Calculated properties

cubic Os4YLa [F-43m, No. 216], neutral yttrium monovacancy (VY), supercell size: 48 atoms by DFT-HSE06 -> density of states within about 0.4 eV of the Fermi level 0.835 states/eV per atom
In2Ga2PSb3 [P3m1], (11-20) surface, 8.7 Å film by DFT-HSE06 -> ionization energy 5.17 eV
trigonal RaAs2O6 [P-31m, No. 162], neutral arsenic monovacancy (VAs), supercell size: 27 atoms by DFT-HSE06 -> mean outward shift of the defect site's first shell of neighbours 0.165 Å, largest shift of a host atom 0.185 Å
orthorhombic strontium tin oxide (110) [Cmcm, No. 63], film thickness 9.2 Å by r²SCAN+D3(BJ) -> surface energy 1.46 J/m2
wurtzite-stannite CdCu2SiSe4, niobium atom occupying a cadmium lattice site (NbCd), 1 of 4 replaced by HISS -> calculated gap between filled and empty levels 0.961 eV, net spin moment of the cell 1 μB, largest spin moment on one atom 0.752 μB
trigonal FeZr6Sb2 [P31m, No. 157], tantalum atom occupying a zirconium lattice site (TaZr) (14-fold site), 1 of 18 replaced by DFT-r2SCAN -> lattice constant a 7.784 Å, lattice constant c 3.612 Å, mean distance from the doped site to its 2 nearest neighbours 2.451 Å, change in volume per atom -0.921 %
TiMnIrSn [F-43m], (110) surface, 4.4 Å film by DFT-PBEsol (remark: doubtful) -> work function 4.41 eV
tetragonal Cu2PtFe (100) [I-4m2, No. 119], film thickness 5.5 Å by DFT-PBEsol -> density of states within about 0.2 eV of the Fermi level 0.871 states/eV per atom, spin polarisation near the Fermi level -65.07 %, largest spin moment on one atom 3.136 μB
In4Ga3P6As [Imm2], neutral In vacancy (site 2 of 4), 28-atom cell by DFT-r2SCAN (remark: doubtful: the moment doesn't fit the electron count, so bands are partly filled on this k-mesh) -> net spin moment of the cell 1.344 μB, largest spin moment on one atom 0.222 μB
Cd3Hg5Se8 [Pm], Bi substituting for Cd (site 1 of 3), 1 in 6 by DFT-r2SCAN -> substitution energy 1.85 eV
MgSc2Ge2 [P4/mbm], neutral Mg vacancy, 30-atom cell, from the pure elements by DFT-r2SCAN -> defect formation energy 1.90 eV
Y8CuTe4Se3 [R-3m] by DFT-r2SCAN -> lattice constant a 8.394 Å, lattice constant c 21.06 Å
trigonal Mg6Ba2Ge3 [P31m, No. 157], neutral barium monovacancy (VBa), 33 atoms per supercell, pure elements as reference by r²SCAN+rVV10 -> defect formation energy 3.16 eV
tetragonal AlIr2Ta2Sb (110) [I-42d, No. 122], film thickness 6.4 Å by HSEsol -> work function 4.55 eV
TiPtAl [P63/mmc], neutral Ti vacancy, 36-atom cell by DFT-r2SCAN -> mean outward shift of the defect site's first shell of neighbours -0.039 Å, largest shift of a host atom 0.277 Å
monoclinic Ag3Ni2PtO6 [C2/m, No. 12] by DFT-HSE06 -> density of states within about 0.4 eV of the Fermi level 0.186 states/eV per atom, spin polarisation near the Fermi level 96.01 %, largest spin moment on one atom 1.498 μB